formula & space group & functional & remark & alloy formation enthalpy from the R-3m parent compounds CsMgCl3 and CsMgBr3 [meV per atom] \\
\hline
Cs3Mg3Br5Cl4 & P-1 & GGA-PBE & doubtful: it includes the strain energy of another functional's geometry & 3.961 \\